Within HISS, oxygen vacancy with incorporated sulfur near the interface between amorphous HfO2 and the amorphous In3GaZn2O8 beneath it (0.5 Å into the amorphous In3GaZn2O8 from interface 1) (remark: one site in one model; a metastable level in HSE06; the glass itself may hold the carrier; includes a wider rearrangement of the stack; the same calculation in HSE06 missed its lab check) is found to have a transition level above valence band of amorphous In3GaZn2O8 (+6/+4) of 2.38 eV. Within hybrid DFT (HSE06), nitrogen substituting for oxygen together with added hydrogen near the amorphous Al2O3/amorphous In3GaZn2O8 interface (6.9 Å into the amorphous In3GaZn2O8 from interface 1) (remark: one site in one model; a metastable level; the glass itself may hold the carrier; includes a wider rearrangement of the stack; an unsure charge correction; its depth differs with its charge; this method missed its lab check) is found to have a transition level above valence band of amorphous In3GaZn2O8 (+5/+4) of 2.23 eV.